DFT results

According to N12, the Nb₅Ta₂ (110) surface [I4/mmm] (6.9 Å thin film) has a calculated bandgap energy of 0.0 eV.

According to DFT (LDA), AlBaPd₂ [Pmmn] (remark: doubtful: it includes the strain energy of another functional's geometry) has a ΔH_f of -0.7 eV atom⁻¹.